Calculated properties

## MgBeHg4Se6 (P3m1)
r2SCAN results
density: 6.716 g/cm³
average nearest-neighbour interatomic distance: 2.544 Å
cell parameter a: 4.226 Å
c-axis length: 20.93 Å
mean distance between the mercury site and the 4 closest atoms: 2.651 Å